Calculated properties

## Nb4Cr4CN3 in Amm2, #38, Cl on the N site (Cl_N) (site 2 of 2), sublattice concentration 1/6
HSE results
mean density of states in a window of roughly ±0.4 eV centred on E_F: 0.258 states/eV per atom

## Al2B5N5As2 in R3m, #160, P on the N site (P_N) (site 4 of 5), with 20% phosphorus
DFT-LDA results
mean density of states in a window of roughly ±0.4 eV centred on E_F: 0.093 states/eV per atom